Simulation summary

silicon (001) (clean, 2x1 reconstruction), band of the antisymmetric deformation of SiH3 bonded to Sn (2 modes per cell) at the reacting site after the step SiH4(g) → SiH3* + H* (at the two atoms of one dimer (bare Si and bare Sn)), cell area 2.4 nm² by rev-vdW-DF2 (remark: not checked against measurements; the product may have lower forms) => out-of-plane IR intensity per cell 7.8 km/mol
amorphous SiO2 surface model (OH coverage = 4.1 nm⁻²), band of the rock of CH3 bonded to C (mixed with the C-C stretch of CH3 bonded to C; rock of CH3 bonded to N; the lower in wavenumber of 2 such; 2 modes per cell) at the reacting site after the step O-H* + O-Hf(NEtMe)3* → (O)2Hf(NEtMe)2* + HNEtMe (earlier: Hf(NEtMe)4 binds at O-H and loses NEtMe as HNEtMe), cell area 1.5 nm² by PBEsol (remark: not checked against measurements; one small patch, and a learned potential made the glass; the product may have lower forms) => out-of-plane IR intensity per cell 36 km/mol